Simulation summary

1. Ni2Se2Ta (Pnma): r²SCAN+rVV10 computed band gap 0.00 eV
2. Ag16Mg7SnGe8Se32 (P1): HSEsol computed band gap 1.11 eV